CNH* dissociation into NH* and C* on the Ru/Si-terminated (110) surface of CsCl-type RuSi was studied in r2SCAN+rVV10//rev-vdW-DF2 (remark: not checked against measurements), where its reaction energy with each species adsorbed separately equals -0.04 eV.
Within rev-vdW-DF2, the reaction AlCl2* → AlCl* + Cl* on Al/Ir-terminated IrAl(110) (remark: this method puts whole depositions too far uphill) is found to have a reaction energy with each species adsorbed separately of 0.11 eV.
Within optB88-vdW//r2SCAN+rVV10, the reaction O-[C3H9Si]* + Ru(acac)3 → O-Ru(acac)2* + [C3H9Si]acac (Ru(acac)3 = tris(acetylacetonato)ruthenium) at a full inhibitor layer of (dimethylamino)trimethylsilane (bound by SiMe3(NMe2) + H* → SiC3H9* + C2H7N; 0.7 per nm²) on methylated amorphous SiO2 (a model of SiOCH), with 2.8 Si-CH3 and 1.4 OH per nm² (1.45 nm² cell) (remark: not checked against measurements; one patch of a glass that a learned potential made; the slab may have a lower form) is found to have an adsorbed-product state energy with respect to the isolated reactants of 0.64 eV and a net reaction energy with reactants and products at infinite separation of 1.89 eV.
the reaction Ru(cymene)* + O* → Ru* + cyclo[C(CH(CH3)2)CHCHC(CH3)(O)CHCH]* on Ru(10-11) (cymene: p-cymene) was studied in RPBE//rev-vdW-DF2 (remark: this method puts whole depositions too far uphill), where its reaction energy with each species adsorbed separately equals 1.51 eV.
Within RPBE//rev-vdW-DF2, the surface reaction NH2N_ads → NH2_ads + N_ads on single-crystal Ni(111) (remark: not checked against measurements) is found to have a reaction energy with each species adsorbed separately of -0.68 eV.
Within rev-vdW-DF2//r2SCAN+rVV10, the etch step (*NH)2(*O)Si(OH) + H2O(g) → (*NH)(*O)Si(OH)2 + *NH2 (H2O breaking the Si-N back bond) on a-Si2N2O with coverages of 1.7 nm⁻² for NH2, 3.4 nm⁻² for OH and 3.4 nm⁻² for NH (at the Si that starts bonded to O at 1.62, O at 1.66, N at 1.70 and N at 1.73 Å, whose 1.73 Å bond breaks, 1.18 nm² cell) (remark: not checked against measurements; its edge-sharing tetrahedra may be unusually reactive; one patch of a glass that a learned potential made; one site of one small amorphous model; the surface is metastable, as it has a lower form) is found to have an E(product) − E(separated reactants) of -0.76 eV.
The reaction Si(nPr)(OMe)3 → Si(nPr)(OMe)2* + OMe* (Si(nPr)(OMe)3 = trimethoxy(propyl)silane) on hydroxylated m-ZrO2(-111) with 4.5 bridging OH/nm² (1.33 nm² cell) was studied in r2SCAN+rVV10 (remark: not checked against measurements), where its adsorbed-product state energy with respect to the isolated reactants equals -1.87 eV.
Within r2SCAN+rVV10//rev-vdW-DF2, the surface reaction CH3C(O)CHC(CH2)O_ads → CH2C(O)CHC(CH2)O_ads + H_ads on single-crystal Rh(111) (remark: not checked against measurements; the slab's lower magnetic state isn't used) is found to have a reaction energy with each species adsorbed separately of -0.52 eV.
The reaction MoCl5 → MoCl4* + Cl* at a full inhibitor layer of (dimethylamino)trimethylsilane (bound by SiMe3(NMe2) → SiC3H9* + C2H6N*; 1.3 per nm²) on pristine C54-TiSi2(001) (1.57 nm² cell) was studied in optB88-vdW//r2SCAN+rVV10 (remark: not checked against measurements; other bonds change too; the slab has a lower form), where its adsorbed-product state energy with respect to the isolated reactants equals -6.15 eV.
*SiBr3CH3 → *SiBr2CH3 + *Br on t-MoSi2(112) (tetragonal phase, Si-terminated) was studied in r2SCAN+rVV10//rev-vdW-DF2 (remark: not checked against measurements), where its reaction energy with each species adsorbed separately equals -1.52 eV.
WO2(CH3)Cl* → WO2Cl* + CH3* on W(110) was studied in rev-vdW-DF2 (remark: this method puts whole depositions too far uphill), where its reaction energy with each species adsorbed separately equals -0.48 eV.
Mo(110): H2* → 2 H* was studied in r2SCAN+rVV10//rev-vdW-DF2 (remark: not checked against measurements), where its reaction energy with each species adsorbed separately equals -1.13 eV.
Within r2SCAN+rVV10//rev-vdW-DF2, the reaction chain-C6* → 2 CCC* on Ni-terminated δ-Ni2Si(100) (axes b < a < c) (chain-C6: a chain of bare carbon atoms) (remark: not checked against measurements) is found to have a reaction energy with each species adsorbed separately of 1.18 eV.
the reaction Ti(N(CH3)2)2Cl2* + H* → Ti(N(CH3)2)Cl2* + HN(CH3)2* on Al-terminated Al3Ti(110) was studied in optB88-vdW//rev-vdW-DF2 (remark: this method puts whole depositions too far uphill), where its reaction energy with each species adsorbed separately equals 0.06 eV.
the reaction Ta(CH3O)* → Ta* + CH3O* on Al-terminated Al3Ta(110) was studied in optB88-vdW//rev-vdW-DF2 (remark: this method puts whole depositions too far uphill), where its reaction energy with each species adsorbed separately equals 0.54 eV.
CH3N(CH)CCH2(a) → CH3N(CH)CCH(a) + H(a) on CoAl(110)-Al/Co was studied in optB88-vdW//rev-vdW-DF2 (remark: not checked against measurements), where its reaction energy with each species adsorbed separately equals -0.56 eV.